{"formula": "HfNiAl₃", "sg": "Pnma, no. 62", "xc": "r2SCAN meta-GGA", "interband contribution to ε_2 at 3 eV": 19, "interband contribution to ε_2 at 5 eV": 11}
{"formula": "Sc₂MgZrRh₄", "sg": "R3̄m, no. 166", "xc": "r2SCAN meta-GGA", "ε′(633 nm)": -4.1, "imaginary part of the relative permittivity at 633 nm": 12}
{"formula": "VCrPd6", "sg": "P4/mmm", "xc": "r2SCAN meta-GGA", "highest spin moment in any atom-centred sphere [μ_B]": 3.50}
{"formula": "K2Pb2Te2Se", "sg": "C2/m", "xc": "r²SCAN+rVV10", "cell volume per atom [Å³ per atom]": 39.0}
{"formula": "AuSiTe", "sg": "Pnma, no. 62", "xc": "r²SCAN+rVV10", "enthalpy of formation [eV per atom]": 0.02}
{"formula": "Fe₁₄CoSi", "sg": "Cmmm, no. 65", "xc": "r2SCAN meta-GGA", "ħω_p [eV]": 4.43, "root-mean-square Fermi velocity [×10⁵ m/s]": 4.06, "product of resistivity and mean free path [×10⁻¹⁶ Ω m²]": 12.8, "minimum plasma frequency [eV]": 4.35, "maximum plasma frequency [eV]": 4.59, "ρλ along the most favorable axis [×10⁻¹⁶ Ω m²]": 11.6}
{"formula": "UO₂(NO₃)₂·6H₂O", "sg": "Cmc2₁, no. 36", "xc": "r²SCAN+rVV10", "energy offset between the first and second valence bands [eV]": 0.00}
{"formula": "NpTa₃O₁₀", "sg": "Fddd, no. 70", "xc": "r²SCAN+U", "magnetization M [μB/atom]": 0.14}
{"formula": "K₂RaIrO₄", "sg": "I4̄m2, no. 119", "xc": "r²SCAN shifted to the HSE06 gap", "RI at 589 nm (polarization ⊥ c)": 2.23, "index of refraction along c at a wavelength of 589 nm": 1.89}
{"formula": "CoNiZnAl", "sg": "P4mm, no. 99", "xc": "r2SCAN meta-GGA", "highest spin moment in any atom-centred sphere [μ_B]": 0.97}
{"formula": "C₈H₁₃BaCoNO₁₀", "sg": "P1̄, no. 2", "xc": "r²SCAN+U+rVV10", "saturation magnetization [T]": 0.11}
{"formula": "TiNbCP", "sg": "P-3m1", "xc": "r2SCAN meta-GGA", "density of states at the Fermi level [per eV per atom]": 0.21}
{"formula": "Li₄MgPoO₆", "sg": "C2, no. 5", "xc": "r2SCAN meta-GGA", "conduction-band density-of-states effective mass [m_0]": 0.74, "N_C (300 K) [cm⁻³]": 1.6e+19, "energy distance from the lowest conduction band to the next [eV]": 4.62, "valence-band hole effective mass [m_0]": 2.5, "valence band DOS mass [m_0]": 3.5, "valence-band effective DOS at 300 K [cm⁻³]": 1.6e+20}
{"formula": "Ba2ScGaTe5", "sg": "Cmc21", "xc": "r²SCAN+rVV10", "effective mass of electrons [m_0]": 0.31}
{"formula": "BaIr₂Zn₂", "sg": "I4/mmm, no. 139", "xc": "r2SCAN meta-GGA", "size of the Zn NMR quadrupolar coupling C_Q [MHz]": 5.61, "highest Zn NQR frequency [MHz]": 1.68}
{"formula": "LaSbAs2", "sg": "Cm", "xc": "r²SCAN+rVV10", "remark": "metallic, and in good metals electrons carry most of the heat", "bulk-to-shear modulus ratio": 1.67, "longitudinal elastic wave velocity (v_l) [km/s]": 4.14, "speed of sound (transverse waves) [km/s]": 2.39, "average sound velocity [km/s]": 2.65, "Debye characteristic temperature [K]": 266, "minimum lattice thermal conductivity [W m⁻¹ K⁻¹]": 0.56}
{"formula": "NbPdCu", "sg": "P6̄m2, no. 187", "xc": "r2SCAN meta-GGA", "wavelength of the dip in R(λ) [nm]": 600, "dip reflectivity R_dip [%]": 52}
{"formula": "CaBi₄O₉", "sg": "P2/c, no. 13", "xc": "r2SCAN meta-GGA", "energy offset between the first and second valence bands [eV]": 0.00}
{"formula": "LaSbO₄", "sg": "I4₁/a, no. 88", "xc": "r2SCAN meta-GGA", "effective mass of electrons [m_0]": 0.51}
{"formula": "C₁₁H₈Cl₂N₂OZn", "sg": "C2/c, no. 15", "xc": "r²SCAN+rVV10", "N 2p electron count per atom (filled states)": 3.7, "band center ε_2p − E_VBM of occupied N states [eV]": -4.55, "H 1s electron count per atom (filled states)": 0.7, "band center ε_1s − E_VBM of occupied H states [eV]": -5.74, "Zn 3d electron count per atom (filled states)": 10, "band center ε_3d − E_VBM of occupied Zn states [eV]": -4.73}
{"formula": "NbVW4Mo2", "sg": "P-4m2", "xc": "r2SCAN meta-GGA", "colour parameter L*": 80, "a* coordinate in CIELAB color space": 1, "color parameter b*": 0.00, "chroma C*": 1}
{"formula": "Mn₂PdTe₆", "sg": "P3̄1m, no. 162", "xc": "r²SCAN+rVV10", "manganese 3d density of states at the Fermi energy per eV per manganese atom": 0.24, "palladium 4d density of states at the Fermi energy per eV per palladium atom": 0.22, "tellurium 5s density of states at the Fermi energy per eV per tellurium atom": 0.016, "tellurium 5p density of states at the Fermi energy per eV per tellurium atom": 0.43}
{"formula": "C₁₂H₈O₄", "sg": "P1̄, no. 2", "xc": "r²SCAN+rVV10", "a-axis hole mass m_h,a [m_0]": 2.5, "hole effective mass at 3° from the b axis [m_0]": 43}
{"formula": "Y3AuC", "sg": "Pnma", "xc": "r2SCAN meta-GGA", "density of states at the Fermi level [per eV per atom]": 0.80}